{"formula": "Tl₂ZnBr₄", "sg": "#11", "xc": "r²SCAN", "r2SCAN band gap without spin-orbit coupling [eV]": 3.71}